Simulation summary

| Compound | Space group | Case | Method | Result | expt. |
|---|---|---|---|---|---|
| Cd6Cu | R-3 | - | PBEsol+SOC | electronic density of states near the Fermi level (within about 0.2 eV) 0.304 states/eV per atom | - |
| FeNi2Ga | P4/mmm | pressurized to 2.5 GPa | PBEsol | electronic density of states near the Fermi level (within about 0.2 eV) 0.900 states/eV per atom; average band velocity magnitude at E_F 1.961 10⁵ m/s; spin polarization near the Fermi level -76.28 %; highest spin moment of any atom 2.374 μB; magnetocrystalline anisotropy energy E_MCA (positive favors an easy axis) 0.078 meV/atom; K_u 1.115 MJ/m³ | - |
| V5Ru3 | P4/mmm | biaxially strained by +2.25% in the (001) plane | LDA | electronic density of states near the Fermi level (within about 0.2 eV) 1.161 states/eV per atom | - |
| BaCu2Si | Pmmn | on the lattice of BaNi2Si | BLYP | electronic density of states near the Fermi level (within about 0.2 eV) 0.398 states/eV per atom | - |
| CuFeBi | P4/nmm | [001] axis strained uniaxially by +0.8% | LDA | electronic density of states near the Fermi level (within about 0.2 eV) 0.502 states/eV per atom; spin polarization near the Fermi level -15.85 %; highest spin moment of any atom 2.324 μB; m_L (most magnetic element) 0.120 μB; energy difference ΔE with respect to the unstrained lattice 0.235 meV/atom; uniaxial stress (tension positive) 0.624 GPa | - |
| PdB | Cmcm | - | r²SCAN | electronic density of states near the Fermi level (within about 0.2 eV) 0.361 states/eV per atom; average band velocity magnitude at E_F 5.609 10⁵ m/s | - |
| Mn3Ge | P6_3/mmc | [1-100] axis strained by +2.4%, remaining dimensions unchanged | EV93 | electronic density of states near the Fermi level (within about 0.2 eV) 0.827 states/eV per atom; spin polarization near the Fermi level -0.54 %; highest spin moment of any atom 1.709 μB | unstrained Mn3Ge (D0_19, P63/mmc): ordered moment 2.4 μB (for Mn, 77 K, composition Mn3.4Ge) |
| Zr4NiGaN2 | P-6m2 | - | LDA | electronic density of states near the Fermi level (within about 0.2 eV) 0.691 states/eV per atom | - |